LAK ΔSCF on r2SCAN geometries run on low-density a-InGaZnO₄ model with ρ = 5.24 g·cm⁻³, O atom (neighbours Zn at 1.85 Å (which has 3 O), Ga at 1.90 Å (5 O), Ga at 1.95 Å (4 O); 3.53 Å from the defect) at an O vacancy (charge 0; the missing O was bonded to 1 In, 1 Ga and 1 Zn; nearest metals Ga at 1.5 Å, In at 1.9 Å, Zn at 3.0 Å, Zn at 3.4 Å and Zn at 3.7 Å) (remark: not checked against measurements; a learned potential made the glass) finished: ΔBE(O 1s) relative to the O mean in the defect-free film = 0.57 eV